DFT results

Calculations on monoclinic Na3Mn4O8 (space group C2/m, #12) with DFT (PBE) yield a volume of 10.9 Å3/atom.